First-principles data

PET-OMAD-S (machine-learned potential) predicts that ZrNi5 (Cmmm) (+0.8% uniaxial strain along [010]) has a frequency of the lowest Γ-point optical mode (negative values denote imaginary frequencies) of 137.4 cm⁻¹.
DFT (r2SCAN) predicts that ordered Cs0.5K0.5MgSb0.25As0.75 (I4mm, tetragonal) has a frequency of the lowest Γ-point optical mode (negative values denote imaginary frequencies) of 49.86 cm⁻¹.